DFT results

At the r²SCAN level, monoclinic Sn3AlSr2 in Cm, No. 8 shows a formation energy of -0.5 eV/atom. At the r²SCAN level, orthorhombic RuBi2AgO8 in Cmmm, No. 65 shows a plasma frequency of 2.30 eV, a rms Fermi velocity of 4.23 ×10⁵ m/s, a resistivity times mean free path of 42.0 ×10⁻¹⁶ Ω m², a lowest plasma frequency of 2.04 eV, a highest plasma frequency of 2.42 eV and a resistivity times mean free path along best axis of 37.4 ×10⁻¹⁶ Ω m². At the r²SCAN level, tetragonal Ir4CaB4 in P42/n, No. 86 shows a colour CIELAB (L*) of 74, a colour CIELAB (a*) of -2, a colour CIELAB (b*) of 2 and a colour CIELAB (C*) of 3. At the r2SCAN+rVV10 level, rhombohedral Y8P3Te3Se in R-3m, No. 166 shows a formation energy of -1.7 eV/atom.